First-principles data

a cubic niobium-germanium(111)/fcc copper(111) stack, fit 4 was studied in r²SCAN+rVV10, where its work of separation per unit area equals 3.19 J/m², its shortest nearest-neighbor distance across the interface equals 2.46 Å and its work function difference (Nb3Ge minus Cu) equals -1.21 eV.
Within r²SCAN+rVV10, a rock-salt protactinium nitride (100)/fcc copper(110) stack, fit 4 is found to have a work of separation per unit area of 2.47 J/m², a shortest nearest-neighbor distance across the interface of 2.14 Å and a work function difference (PaN minus Cu) of -1.74 eV.
Within r²SCAN+rVV10, a wolframite indium niobate (11-1)/orthorhombic barium metaniobate (001) stack is found to have a work of separation per unit area of 1.49 J/m², a shortest nearest-neighbor distance across the interface of 1.92 Å and an interfacial dipole of 0.562 eV.
Within r²SCAN+rVV10, a cubic MgAu(111)/β-YSF(0001) stack (remark: this method failed a lab check: work of separation) is found to have a work of separation per unit area of 0.879 J/m².
Within r²SCAN+rVV10, an α-Li3N(10-10)/cubic gallium arsenide (111)A stack, fit 3 is found to have a work of separation per unit area of 1.31 J/m², a shortest nearest-neighbor distance across the interface of 1.97 Å and an interfacial dipole of -2.77 eV.
a cubic vanadium nitride (100)/orthorhombic scandium(III) telluride (001) stack was studied in r²SCAN+rVV10 (remark: this method failed a lab check: work of separation), where its work of separation per unit area equals 0.632 J/m².
an anti-Ruddlesden-Popper Ca4P2O(001)/fluorite calcium fluoride (111) stack was studied in r²SCAN+rVV10, where its work of separation per unit area equals 0.607 J/m², its shortest nearest-neighbor distance across the interface equals 2.25 Å and its interfacial dipole equals 0.349 eV.
a cubic zirconia(110)/cubic cadmium telluride (110) stack was studied in r²SCAN+rVV10, where its work of separation per unit area equals 0.696 J/m², its shortest nearest-neighbor distance across the interface equals 2.12 Å and its interfacial dipole equals -1.41 eV.